DFT results

barium zinc silicide Ba2Zn6Si3 [P-62m] by r2SCAN meta-GGA → mean atomic volume 20.8 Å³/atom
Sc-Mo-Mn compound ScMoMn4 [F-43m] by r2SCAN meta-GGA → DOS at the Fermi level 0.95 per eV per atom